[PET-MAD-S 1.6 (machine-learned potential)] Sr3AsClBr2 (P4/mmm): bulk modulus = 32 GPa
[SevenNet-0+D3(BJ) (machine-learned potential)] Th3Te3H3IBr2 (Cm): bulk modulus = 22 GPa
[MACE-MPA-0 (machine-learned potential)] intermetallic Pd2AuAgSn (P3m1): bulk modulus = 89 GPa
[PET-OMat-S (machine-learned potential)] BeZnGe2N4 (I-4): bulk modulus = 173 GPa